Simulation summary

r2SCAN with spin–orbit coupling gives p-type transport in SrAgSF (P4/nmm) a Seebeck coefficient at 900 K (doping 1e+18 per cm³) of 748 μV/K, a Seebeck coefficient at 900 K (doping 1e+19 per cm³) of 550 μV/K, a Seebeck coefficient at 900 K (doping 1e+20 per cm³) of 351 μV/K and a Seebeck coefficient at 900 K (doping 1e+21 per cm³) of 155 μV/K. r2SCAN with spin–orbit coupling gives p-type transport in La3Mg2Sb3O14 (R-3m) a Seebeck coefficient at 900 K (doping 1e+18 per cm³) of 848 μV/K, a Seebeck coefficient at 900 K (doping 1e+19 per cm³) of 650 μV/K, a Seebeck coefficient at 900 K (doping 1e+20 per cm³) of 452 μV/K and a Seebeck coefficient at 900 K (doping 1e+21 per cm³) of 256 μV/K. r2SCAN with spin–orbit coupling gives p-type transport in ordered MoTe1.5Se0.5 (P3m1) (remark: The undoped crystal's own electrons and holes change the coefficient by 10 μV/K or more up to 10¹⁸ per cm³ at 600 K and up to 10¹⁹ at 900 K, and the second set's often at heavier doping and lower temperature too. Those values, of which some even have their sign reversed, hang on the gap, and on giving electrons and holes the same relaxation time. r2SCAN usually makes a gap too narrow. HSE06 gives these bands a gap of 0.94 eV) a Seebeck coefficient at 900 K (doping 1e+18 per cm³) of -76 μV/K, a Seebeck coefficient at 900 K (doping 1e+19 per cm³) of 248 μV/K, a Seebeck coefficient at 900 K (doping 1e+20 per cm³) of 299 μV/K and a Seebeck coefficient at 900 K (doping 1e+21 per cm³) of 127 μV/K. r2SCAN with spin–orbit coupling gives conduction electrons in ThSe2 (Pnma) (remark: The undoped crystal's own electrons and holes change the coefficient by 10 μV/K or more up to 10¹⁸ per cm³ at 900 K, and the second set's often at heavier doping and lower temperature too. Those values hang on the gap, and on giving electrons and holes the same relaxation time. r2SCAN usually makes a gap too narrow. HSE06 gives these bands a gap of 1.03 eV) a Seebeck coefficient at 900 K (doping 1e+18 per cm³) of -334 μV/K, a Seebeck coefficient at 900 K (doping 1e+19 per cm³) of -394 μV/K, a Seebeck coefficient at 900 K (doping 1e+20 per cm³) of -207 μV/K and a Seebeck coefficient at 900 K (doping 1e+21 per cm³) of -58 μV/K.